ReNbSi [P6̄2m] by r²SCAN -> shear modulus of elasticity 134 GPa, Young's modulus of elasticity 343 GPa
Ca₃C₃Se [P6̄m2] by r²SCAN -> shear modulus of elasticity 32 GPa, Young's modulus of elasticity 83 GPa
InLu₄Te₃ [P2/c] by GGA-PBEsol -> shear modulus of elasticity 32 GPa, Young's modulus of elasticity 82 GPa
DyHCl [P4/nmm] by r²SCAN -> shear modulus of elasticity 20 GPa, Young's modulus of elasticity 49 GPa
Zr3Al2Si [Cmcm] by r²SCAN -> shear modulus of elasticity 69 GPa, Young's modulus of elasticity 174 GPa
RbZn2VMoO8 [P21/c] by r²SCAN -> shear modulus of elasticity 11 GPa, Young's modulus of elasticity 28 GPa
Nb₂Ta₅Te [Pmmm] by r²SCAN -> shear modulus of elasticity 91 GPa, Young's modulus of elasticity 235 GPa
Cu₂₁Pt₈Mg₁₄Ba₂ [R3m] by r²SCAN -> shear modulus of elasticity 39 GPa, Young's modulus of elasticity 99 GPa
Cr₂Te₄O₁₁ [P2₁/c] by r²SCAN -> shear modulus of elasticity 36 GPa, Young's modulus of elasticity 90 GPa
PbIr₈ThSr₂Ge₂Si₆ [P4/mmm] by r²SCAN -> shear modulus of elasticity 81 GPa, Young's modulus of elasticity 199 GPa
WSnNaRb₂Cs₂O₃F₉ [R3m] by r²SCAN -> shear modulus of elasticity 15 GPa, Young's modulus of elasticity 37 GPa
Ti4TaWRe2Cd2 [P4mm] by r²SCAN+rVV10 -> shear modulus of elasticity 62 GPa, Young's modulus of elasticity 163 GPa
ReW₄Si₁₀ [I4/m] by r²SCAN -> shear modulus of elasticity 189 GPa, Young's modulus of elasticity 447 GPa
Zr₄C₃N [Pm3̄m] by r²SCAN -> shear modulus of elasticity 184 GPa, Young's modulus of elasticity 440 GPa
Hg₃AuPd₄ [P4/mmm] by r²SCAN -> shear modulus of elasticity 38 GPa, Young's modulus of elasticity 104 GPa
SnAl₂Zr [I4/mmm] by r²SCAN -> shear modulus of elasticity 66 GPa, Young's modulus of elasticity 164 GPa
EuAg15BeAl7B8O32 [P1] by r²SCAN -> shear modulus of elasticity 48 GPa, Young's modulus of elasticity 131 GPa
HfTi5C3 [C2/m] by r²SCAN -> shear modulus of elasticity 111 GPa, Young's modulus of elasticity 278 GPa
ScAuSe₂ [R3̄m] by r²SCAN+rVV10 -> shear modulus of elasticity 12 GPa, Young's modulus of elasticity 35 GPa
Ge₂Sb [Cmcm] by r²SCAN -> shear modulus of elasticity 16 GPa, Young's modulus of elasticity 40 GPa
Mg₃₈TeSe₃₁S₆ [P6̄] by r²SCAN -> shear modulus of elasticity 38 GPa, Young's modulus of elasticity 96 GPa
HfSc₂Ge₄Se₉ [P1̄] by r²SCAN+rVV10 -> shear modulus of elasticity 30 GPa, Young's modulus of elasticity 72 GPa
Nb₂Si [P6₂22] by r²SCAN -> shear modulus of elasticity 118 GPa, Young's modulus of elasticity 297 GPa
NbCrCoNiO₆ [Pna2₁] by r²SCAN+rVV10 -> shear modulus of elasticity 61 GPa, Young's modulus of elasticity 165 GPa
Sn₂KRbO₃ [P2₁3] by r²SCAN+rVV10 -> shear modulus of elasticity 18 GPa, Young's modulus of elasticity 46 GPa
B-tantalum pentoxide by r²SCAN -> shear modulus of elasticity 78 GPa, Young's modulus of elasticity 197 GPa [lab value: Ta2O5 (phase not stated): shear modulus = 58 GPa (effective C44 of textured sputtered film, surface acoustic waves), Young's modulus = 144 GPa (film, dual ion beam sputtered, after annealing)]
Pb₂RaTeSe₂ [P3̄m1] by r²SCAN -> shear modulus of elasticity 23 GPa, Young's modulus of elasticity 58 GPa
Eu3GaO [P4/mbm] by r²SCAN -> shear modulus of elasticity 30 GPa, Young's modulus of elasticity 75 GPa
VTi₈B₁₈ [R3̄m] by r²SCAN -> shear modulus of elasticity 265 GPa, Young's modulus of elasticity 596 GPa
CoFe₃Ti₄ [R3̄m] by r²SCAN -> shear modulus of elasticity 89 GPa, Young's modulus of elasticity 222 GPa
Zr5Cd4PbB8 [R3m] by r²SCAN -> shear modulus of elasticity 80 GPa, Young's modulus of elasticity 196 GPa
Ta₈Zr₃C₇ [P3̄m1] by GGA-PBEsol -> shear modulus of elasticity 158 GPa, Young's modulus of elasticity 394 GPa